Computed values

Task: estimate the AMSET without the carriers' screening of phonons (r2SCAN's bands fitted to HSE06's, without spin-orbit coupling) result for Al₂S₅Zn₂ in C2 (temperature: 300, bands: hse06, carriers: electrons, doping: 19).
Answer: AMSET thermopower at n = 10¹⁹ cm⁻³ and T = 300 K -235 uV/K, maximum n-type power factor at 300 K (AMSET) 7.3 μW/(cm K²), (S²σ)_max along the best-performing axis (n-type, T = 300 K, AMSET) 8.2 μW/(cm K²), AMSET peak σS² along the most favourable axis divided by σS² along the least favourable axis at equal n-type doping and 300 K 1.2 and maximum n-type thermoelectric figure of merit at 300 K for an assumed κ_L 0.17

Q: What does vdW-DF-cx give for Ge₂Te₃ in C2?
A: The V/N is 32.4 Å³/atom.

Q: What does PBEsol give for the Sc₄Zn (110) surface in C2/m?
A: The surface energy γ is 1.39 J/m^2.

Q: What does Boltzmann equation in r2SCAN+rVV10, with Bi's mass set to 74.9 give for BiInSe3 in R3m (temperature: 300, grain: 20, mass of: Bi, mass: 74.9)?
A: The orientationally averaged lattice thermal conductivity κ_lat with boundary scattering in 20 nm grains and the mass of one element changed (r²SCAN-BTE, T = 300 K) is 0.69 W/mK.

Task: estimate the derived from AMSET without the carriers' screening of phonons (r2SCAN's bands fitted to HSE06's, with spin-orbit coupling), and from the phonons' Boltzmann equation (r2SCAN) result for ordered MgSe₀.₈S₀.₂ in Cmc2₁ (temperature: 900, bands: hse06, carriers: electrons, doping: 19).
Answer: figure of merit zT at 900 K and optimal electron doping, with κ_l scaled from its 300 K value 0.098

Task: estimate the r2SCAN+rVV10 result for the Ni₂RhS₄ (110) surface in Imma.
Answer: surface energy γ 0.96 J/m^2

Q: What does HSE06 with spin-orbit coupling where it matters, at 300 K give for CaCdO₂ in R3̄m?
A: The hole density-of-states effective mass (HSE06) is 2.37 m_0.

Q: What does r2SCAN give for N₆TaTi₅ in C2/m?
A: The smallest principal plasma frequency is 7.37 eV, the maximum plasma frequency over all directions is 7.74 eV, the plasma frequency for light polarized along a is 7.49 eV, the plasma frequency ω_p along b is 7.60 eV, the plasma frequency along the c axis is 7.51 eV and the RMS Fermi velocity v_F,rms is 7.13 10⁵ m/s.

Task: estimate the r2SCAN+U result for CoF₆Zn in R3̄ (remark: without scattering by spins).
Answer: BTE-calculated LTC along the a axis at 300 K using r2SCAN+U 5.05 W/mK, r2SCAN+U phonon thermal conductivity in the b direction at 300 K from the Boltzmann transport equation 5.05 W/mK, κ_L along c at 300 K (r2SCAN+U, phonon BTE) 6.72 W/mK, maximum directional κ_L at 300 K from the r2SCAN+U phonon Boltzmann transport equation 6.72 W/mK and directionally averaged isotopically pure lattice thermal conductivity κ_lat at 300 K from the Boltzmann transport equation with r²SCAN+U 5.63 W/mK

Q: What does the Boltzmann equation for a metal (on r2SCAN's electron-phonon coupling, with PBEsol's spin-orbit correction) give for CuNbTe2 in P21/m?
A: The r2SCAN electron mean free path at 300 K, including any spin-orbit correction is 3.8 nm, the resistivity due to phonon scattering at 300 K, calculated with the r2SCAN functional and any correction for spin-orbit interaction is 128.25 μΩ cm, the 300 K resistivity of 8-nm-wide square nanowires from r2SCAN, corrected for spin-orbit interaction where applicable is 178.4 μΩ cm, the Drude relaxation time at 300 K (r2SCAN, with any spin-orbit correction) is 10.8 fs, the resistivity anisotropy ρ_max/ρ_min is 2.98 and the phonon-limited electrical resistivity at 300 K in the lowest-resistivity direction is 83.28 μΩ cm.

Q: What does AMSET, without screening, in r2SCAN with spin-orbit coupling give for Ag2MgGeTe4 in I-4 (temperature: 600, carriers: electrons, doping: 19)?
A: The AMSET thermopower at n = 10¹⁹ cm⁻³ and T = 600 K is -316 uV/K.

Q: What does r2SCAN+rVV10 give for the Cs₂Te₃ (001) surface in Cmc2₁?
A: The surface energy γ is 0.23 J/m^2.

Q: What does r2SCAN+rVV10 give for Y2Ir2Sn in P4/mbm?
A: The shear elastic modulus is 39 GPa and the elastic modulus is 106 GPa.

Task: estimate the r2SCAN+rVV10 with the gap of HSE06, with independent particles result for BiClSe in Pnma.
Answer: imaginary part of the film's refractive index at 193 nm 2.32 and optical constant n of the film at a wavelength of 193 nm 1.03

Task: estimate the r2SCAN result for the C₄HfTa₃ (201) surface in Cmmm.
Answer: surface energy γ 1.79 J/m^2

In experiments on Ru2Ge3 (Pbcn), the band gap is 0.52 eV (orthorhombic, resistivity vs temperature) and the band gap is 0.52 eV (low-temperature, thermal gap).
Task: estimate the HSE06 result for Ru2Ge3 in Pbcn.
Answer: calculated minimum direct band gap 0.87 eV and calculated E_g (with SOC) 0.86 eV